Calculated properties

orthorhombic yttrium(III) telluride [Fddd, orthorhombic] was studied in r2SCAN+rVV10, where its bulk modulus equals 35 GPa.

Within r2SCAN meta-GGA, monoclinic LuMoO4 [P2/c, monoclinic] is found to have a bulk modulus of 180 GPa.

LiGe [I41/a] was studied in r2SCAN+rVV10, where its bulk modulus equals 46 GPa.

ZrBe2 [P6/mmm] was studied in r2SCAN meta-GGA, where its bulk modulus equals 123 GPa.

Within r2SCAN+rVV10, MgSb2Te4 [R-3m] is found to have a bulk modulus of 33 GPa.

Within r2SCAN+rVV10, monoclinic CaLaMgTaO6 [P2_1, monoclinic] is found to have a bulk modulus of 158 GPa.

Within r2SCAN+rVV10, rhombohedral Bi6WO12 [R-3, rhombohedral] is found to have a bulk modulus of 82 GPa.

rhombohedral Au2BiSb3 [R-3, rhombohedral] was studied in r2SCAN+rVV10, where its bulk modulus equals 83 GPa.